Calculated properties

compound & system & functional & remark & mixing energy relative to isostructural ZrSnSe₄ and HfSnSe₄ sheets [meV per atom] \\
\hline
HfZrSn₂Se₈ & 2D sheet & rSCAN & doubtful: it includes the strain energy of another functional's geometry & 0.126 \\